Simulation summary

- ordered Sr0.75Ca0.25F2 (Pm-3m, No. 221): optB88-vdW (remark: doubtful: it includes the strain energy of another functional's geometry) enthalpy of mixing ΔH_mix from the Fm-3m end members CaF2 and SrF2 12.18 meV per atom
- ordered Sr0.5Ca0.5F2 (P4/mmm, No. 123): BEEF-vdW enthalpy of mixing ΔH_mix from the Fm-3m end members CaF2 and SrF2 14.20 meV per atom